DFT results

[SevenNet-l3i5 (machine-learned potential)] Sr₄Li₄Al₃Sn (space group P3m1) (remark: doubtful: the cell and its end members may not have kept one structure): SrLiSn–SrLiAl mixing energy (P63/mmc endmembers as reference) = -1.729 meV atom⁻¹